the gas-phase dissociative electron attachment e⁻ + B(CH2Ph)Cl2 → BCl2 + CH2Ph⁻ | CCSD(T)//ωB97X-D3(BJ) (remark: not checked against measurements) | thermochemical threshold energy at 0 K 3.07 eV
gas-phase dissociative ionization e⁻ + ScCl₃(py) → ScCl₂(py) + Cl⁺ + 2 e⁻, py: pyridine | ωB97M-V//ωB97X-D3(BJ) (remark: not checked against measurements) | thermochemical threshold energy at 0 K 18.18 eV
the gas-phase ion-pair formation e⁻ + PH(NEtMe)2 → P(NEtMe)2⁺ + H⁻ + e⁻ | PBE0-D3(BJ)//ωB97X-D3(BJ) (remark: not checked against measurements) | thermochemical threshold energy at 0 K 7.91 eV
gas-phase dissociative electron attachment e⁻ + IrCp(CO)(NCMe) → Ir(CO)(NCMe)⁻ (rearranged) + Cp, NCMe: acetonitrile | B2GP-PLYP-D3(BJ)//ωB97X-D3(BJ) (remark: not checked against measurements) | thermochemical threshold energy at 0 K 1.60 eV
gas-phase dissociative ionization e⁻ + Sc(NH2)(OEt)2 → Sc(NH2)(OEt)⁺ + OEt + 2 e⁻ | r2SCAN-D4//ωB97X-D3(BJ) (remark: not checked against measurements; a structure keeps a stray imaginary mode) | thermochemical threshold energy at 0 K 10.34 eV
gas-phase dissociative ionization e⁻ + HfI(NMe2) → HfI + NMe2⁺ (rearranged) + 2 e⁻ | CCSD(T)//ωB97X-D3(BJ) (remark: not checked against measurements) | thermochemical threshold energy at 0 K 9.98 eV
gas-phase dissociative electron attachment e⁻ + S(NMe2)2 → S(NMe2)⁻ + NMe2 | CCSD(T)//ωB97X-D3(BJ) (remark: not checked against measurements) | thermochemical threshold energy at 0 K 0.88 eV
gas-phase dissociative electron attachment e⁻ + Mn(OH)(hfac) → Mn(hfac)⁻ + OH, hfac: hexafluoroacetylacetonato | ωB97M-V//ωB97X-D3(BJ) (remark: not checked against measurements; spin-contaminated) | thermochemical threshold energy at 0 K 2.48 eV